Computed values

Lu-substituted rutile TiO$_2$ (12-f.u. supercell, 2 Lu_Ti, 1 oxygen vacancy), lowest-energy ordering sampled, stress-free Pm structure; r2SCAN+rVV10 (remark: not checked against measurements; the rutile cell can't hold a distortion that may lower it); effective coordination number (ECN) of titanium: 5.2; max. Ti displacement from ideal site: 0.40 Å; max. O displacement from ideal site: 0.26 Å
SrTiO$_3$ perovskite, (110) film coherently strained to SrIrO$_3$, space group Cc; r2SCAN+rVV10 (remark: not checked against measurements; its symmetry isn't settled); effective coordination number (ECN) of titanium: 5.8; max. Ti displacement from ideal site: 0.10 Å; max. O displacement from ideal site: 0.12 Å